DFT results

Within HISS, hafnium-site rhenium in monoclinic HfO<sub>2</sub> (net spin moment: 0 μB for charge -3, 1 μB for charge -4, metastable defect configuration for charge -3) (remark: one charge is never the lowest (negative U); a lower electronic state was found) is found to have an offset ΔQ of the potential energy curve minima for charge states -3 and -4 of 2.48 amu^½ Å and a ΔR<sub>max</sub> between charge states -3 and -4 of 0.16 angstrom.

Within HSE06, interstitial H near the interface of Al2O3 on As-terminated In0.5Ga0.5As(001) (Al<sub>2</sub>O<sub>3</sub>/In<sub>0.5</sub>Ga<sub>0.5</sub>As(001) interface 2, lower As-terminated In<sub>0.5</sub>Ga<sub>0.5</sub>As face, 1.2 Å away on the In<sub>0.5</sub>Ga<sub>0.5</sub>As side, coordinated by 1 As (q = +1) or 1 As (q = -1)) (remark: one site in one model; one charge is only metastable; includes a wider rearrangement of the stack; this method missed its lab check; includes rebonding) is found to have a total mass-weighted displacement, +1/-1 of 16.4 amu^½ Å.

Within HSE06+D3(BJ), an O DB with three Hf back bonds near the amorphous HfO<sub>2</sub>/monolayer WS<sub>2</sub> interface (depth in a-HfO<sub>2</sub> = 1.5 Å, relative to interface 2) (remark: one site in one model; the defect moves or rebonds away from this site; this method missed its lab check; includes rebonding) is found to have a total mass-weighted displacement, +1/-1 of 9.4 amu^½ Å.

Within r2SCAN, a substitutional mercury impurity in C (Fd-3m) (M<sub>tot</sub> = 3 μ_B at q = +1, M<sub>tot</sub> = 2 μ_B at q = 0) (remark: the spin is unsure) is found to have an offset ΔQ of the potential energy curve minima for charge states +1 and 0 of 1.02 amu^½ Å and a ΔR<sub>max</sub> between charge states +1 and 0 of 0.06 angstrom.

Within HSE06, Ag on Si's site in beta-Si3N4 (P63/m) (net spin 4 μB at charge +1 and 3 μB at charge 0) (remark: the spin is unsure) is found to have an offset ΔQ of the potential energy curve minima for charge states +1 and 0 of 1.58 amu^½ Å and a ΔR<sub>max</sub> between charge states +1 and 0 of 0.12 angstrom.

Within HSE06, Br on O's site in α-Al2O3 (R-3c) (net spin 0 μB at charge +1 and 1 μB at charge 0) (remark: one charge is never the lowest (negative U)) is found to have an offset ΔQ of the potential energy curve minima for charge states +1 and 0 of 6.08 amu^½ Å and a ΔR<sub>max</sub> between charge states +1 and 0 of 0.94 angstrom.

Within r2SCAN, interstitial Rh in diamond cubic Si (Fd-3m) (net spin 1 μB at charge 0 and 0 μB at charge -1) is found to have an offset ΔQ of the potential energy curve minima for charge states 0 and -1 of 3.21 amu^½ Å and a ΔR<sub>max</sub> between charge states 0 and -1 of 0.29 angstrom.

interstitial O near the interface of amorphous HfO2 on amorphous SiO2 (1.8 Å into the amorphous HfO2 from interface 2, bonded to 4 Hf at charge +2, bonded to 2 Hf + 1 Si at charge -2) was studied in HSE06 (remark: one site in one model; a metastable level; includes a wider rearrangement of the stack; the defect moves or rebonds away from this site; not converged with the cell's size; this method missed its lab check; includes rebonding), where its total mass-weighted displacement, +2/+1 equals 5.1 amu^½ Å.

A fluorine interstitial in zinc-blende Si<sub>0.5</sub>Ge<sub>0.5</sub> (F-43m) (ordered alloy, total magnetic moment 0 μB for q = +1 and 1 μB for q = 0) was studied in HISS (remark: the same atoms are lower as another defect; one charge is never the lowest (negative U)), where its offset ΔQ of the potential energy curve minima for charge states +1 and 0 equals 2.81 amu^½ Å and its ΔR<sub>max</sub> between charge states +1 and 0 equals 0.31 angstrom.

Silicon-site vanadium in 4H-SiC (k configuration on the Si sublattice, M(q = 0) = 1 μ_B, M(q = -1) = 2 μ_B) was studied in HISS, where its offset ΔQ of the potential energy curve minima for charge states 0 and -1 equals 0.64 amu^½ Å and its ΔR<sub>max</sub> between charge states 0 and -1 equals 0.07 angstrom.

oxygen interstitial near the heterointerface of an amorphous Al<sub>2</sub>O<sub>3</sub> film on amorphous InGaZn<sub>4</sub>O<sub>7</sub> (distance to interface 2 = 5.4 Å, in a-Al<sub>2</sub>O<sub>3</sub>, CN(O) = 1 at q = +2, CN(Al) = 4 at q = -2) was studied in HSE06 (remark: one site in one model; the glass itself may hold the carrier; the defect moves or rebonds away from this site; this method missed its lab check; includes rebonding), where its total mass-weighted displacement, +2/0 equals 18.7 amu^½ Å.

Within r2SCAN, nitrogen-site silicon in wurtzite GaN (P6<sub>3</sub>mc) (net spin moment: 1 μB for charge +4, 0 μB for charge +3, metastable defect configuration for charge +4) (remark: it has rearranged away from the named sites; one charge is never the lowest (negative U); the same atoms are lower as another defect; an unsure charge correction) is found to have an offset ΔQ of the potential energy curve minima for charge states +4 and +3 of 2.72 amu^½ Å and a ΔR<sub>max</sub> between charge states +4 and +3 of 0.16 angstrom.

Within r2SCAN, gallium-site technetium in ZnGaInO<sub>4</sub> (P2/m) (ordered-cation model, N↑ − N↓ equivalent to 1 μB at q = +3 and 2 μB at q = +2) (remark: one charge would lose its carrier to a band) is found to have an offset ΔQ of the potential energy curve minima for charge states +3 and +2 of 1.93 amu^½ Å and a ΔR<sub>max</sub> between charge states +3 and +2 of 0.06 angstrom.

Within r2SCAN, the vacancy-hydrogen pair (Vac<sub>O</sub>–H<sub>i</sub>) in beta-Ga<sub>2</sub>O<sub>3</sub> (at the O site with 3 Ga neighbors (average distance 1.91 Å), spin moment 0 μB in the +3 charge state and 1 μB in the +2 charge state, with the +3 charge state in a metastable structure) (remark: it has rearranged away from the named sites; one charge is never the lowest (negative U); the pair isn't bound at some charges) is found to have an offset ΔQ of the potential energy curve minima for charge states +3 and +2 of 6.97 amu^½ Å and a ΔR<sub>max</sub> between charge states +3 and +2 of 0.74 angstrom.

an O vacancy near the interface of Si4O5N2 on Si(001) (2.7 Å into the amorphous Si4O5N2 from interface 2, at a site bonded to 2 Si) was studied in HSE06 (remark: one site in one model; one charge is only metastable; a lower state of another sort isn't counted; this method missed its lab check), where its total mass-weighted displacement, +2/+1 equals 3.1 amu^½ Å.

Within DD-r2SCAN, Ca on Al's site in wurtzite AlN (P63mc) (net spin 2 μB at charge +1 and 1 μB at charge 0) is found to have an offset ΔQ of the potential energy curve minima for charge states +1 and 0 of 1.46 amu^½ Å and a ΔR<sub>max</sub> between charge states +1 and 0 of 0.14 angstrom.

a missing O atom near the interface of Al<sub>2</sub>O<sub>3</sub> with 4H-SiC(0001) (4.3 Å deep in a-Al<sub>2</sub>O<sub>3</sub> on C-face 4H-SiC (000-1), interface 2, 3 Al neighbours) was studied in HSE06 (remark: one site in one model; not converged with the cell's size; a lower structure may be missing; this method missed its lab check; includes rebonding), where its total mass-weighted displacement, +2/0 equals 10.8 amu^½ Å.

Mn on Hf's site in HfZrO4 (Pc) (net spin 3 μB at charge 0 and 4 μB at charge -1) was studied in r2SCAN, where its offset ΔQ of the potential energy curve minima for charge states 0 and -1 equals 2.80 amu^½ Å and its ΔR<sub>max</sub> between charge states 0 and -1 equals 0.34 angstrom.

Zirconium-site rhenium in monoclinic ZrO<sub>2</sub> (P2<sub>1</sub>/c) (M<sub>tot</sub> = 0 μ_B at q = +3, M<sub>tot</sub> = 1 μ_B at q = +2) was studied in DD-r2SCAN, where its offset ΔQ of the potential energy curve minima for charge states +3 and +2 equals 1.71 amu^½ Å and its ΔR<sub>max</sub> between charge states +3 and +2 equals 0.14 angstrom.

Within DD-r2SCAN, Au on Si's site in α-quartz SiO2 (P3221) (net spin 0 μB at charge -1 and 1 μB at charge -2) is found to have an offset ΔQ of the potential energy curve minima for charge states -1 and -2 of 17.47 amu^½ Å and a ΔR<sub>max</sub> between charge states -1 and -2 of 1.36 angstrom.

Within DD-r2SCAN, a substitutional gold impurity in diamond-cubic Ge (M<sub>tot</sub> = 0 μ_B at q = -1, M<sub>tot</sub> = 1 μ_B at q = -2) (remark: the spin is unsure) is found to have an offset ΔQ of the potential energy curve minima for charge states -1 and -2 of 2.22 amu^½ Å and a ΔR<sub>max</sub> between charge states -1 and -2 of 0.08 angstrom.

missing N atom near the interface of a Si<sub>2</sub>N<sub>2</sub>O film on Si(001) (interface 2, depth 1.7 Å into a-Si<sub>2</sub>N<sub>2</sub>O, 3 silicon neighbors) was studied in HSE06 (remark: one site in one model; this method missed its lab check; includes rebonding), where its total mass-weighted displacement, 0/-1 equals 9.1 amu^½ Å.

Interstitial H in hexagonal La2O3 (P-3m1) (net spin 0 μB at charge +1 and 1 μB at charge 0) was studied in r2SCAN (remark: one charge is never the lowest (negative U)), where its offset ΔQ of the potential energy curve minima for charge states +1 and 0 equals 2.52 amu^½ Å and its ΔR<sub>max</sub> between charge states +1 and 0 equals 0.11 angstrom.